Formula & Symmetry & Case & Method & Remark & Result & experiment \\
\hline
SnCd3S4 & Pm & - & PET-OMat-S (machine-learned potential) & - & wavenumber of the lowest-lying optical phonon at the Brillouin zone centre (negative if imaginary) 32.28 1/cm & - \\
V$_{3}$Cu & No. 65 & - & DFT-PBEsol & - & wavenumber of the lowest-lying optical phonon at the Brillouin zone centre (negative if imaginary) 94.92 1/cm & - \\
Fe$_{12}$Mn$_{3}$Ni & No. 221 & - & DFT-PBEsol & - & wavenumber of the lowest-lying optical phonon at the Brillouin zone centre (negative if imaginary) 157.2 1/cm & - \\
HgZnSeTe & No. 160 & - & DFT-PBEsol & - & wavenumber of the lowest-lying optical phonon at the Brillouin zone centre (negative if imaginary) 30.45 1/cm & - \\
CuPdTi$_{2}$ & No. 6 & - & EAM (force field) & - & wavenumber of the lowest-lying optical phonon at the Brillouin zone centre (negative if imaginary) 81.37 1/cm & - \\
LiYCu$_{4}$ & No. 216 & - & DFT-PBEsol & - & wavenumber of the lowest-lying optical phonon at the Brillouin zone centre (negative if imaginary) 125.9 1/cm & - \\
Na$_{2}$InAlTe$_{4}$ & No. 82 & - & PET-OMat-S (machine-learned potential) & doubtful: it relaxed to a cell whose proportions differ from the given one's by over 8% & wavenumber of the lowest-lying optical phonon at the Brillouin zone centre (negative if imaginary) 32.55 1/cm & - \\
Co$_{5}$Ni$_{3}$Pd$_{2}$ & No. 38 & - & EAM (force field) & - & wavenumber of the lowest-lying optical phonon at the Brillouin zone centre (negative if imaginary) 57.62 1/cm & - \\
FrMnP & P4/nmm & - & DFT-PBEsol & - & wavenumber of the lowest-lying optical phonon at the Brillouin zone centre (negative if imaginary) 33.64 1/cm & - \\
WRh$_{3}$ & No. 221 & - & DFT-PBEsol & - & wavenumber of the lowest-lying optical phonon at the Brillouin zone centre (negative if imaginary) 101.3 1/cm & - \\
rock-salt RbF & Fm-3m & +2% uniaxial strain along [110] & DFT-PBEsol & - & wavenumber of the lowest-lying optical phonon at the Brillouin zone centre (negative if imaginary) 138.6 1/cm; ε$_{∞}$ (isotropic average) 2.135; static refractive index n(0) averaged over directions 1.461 & unstrained RbF (Fm-3m): electronic permittivity = 1.9 (table mostly at 300 K); unstrained RbF (cubic, Fm-3m): refractive index = 1.396 (at 589 nm) \\
KP$_{3}$O$_{8}$ & No. 12 & - & MACE-MPA-0 (machine-learned potential) & - & wavenumber of the lowest-lying optical phonon at the Brillouin zone centre (negative if imaginary) -46.12 1/cm & - \\
Sr$_{3}$PtAl$_{2}$InPb$_{2}$ & No. 38 & - & PET-OMAD-S (machine-learned potential) & - & wavenumber of the lowest-lying optical phonon at the Brillouin zone centre (negative if imaginary) 59.55 1/cm & - \\
Sr$_{2}$TiIrO$_{6}$ & No. 12 & - & DFT-PBEsol & - & wavenumber of the lowest-lying optical phonon at the Brillouin zone centre (negative if imaginary) 32.23 1/cm & - \\
Co2PdNi4 & I4mm & - & EAM (force field) & - & wavenumber of the lowest-lying optical phonon at the Brillouin zone centre (negative if imaginary) 81.23 1/cm & - \\
In2Al4As5P & P3m1 & - & DFT-PBEsol & - & wavenumber of the lowest-lying optical phonon at the Brillouin zone centre (negative if imaginary) 31.64 1/cm & - \\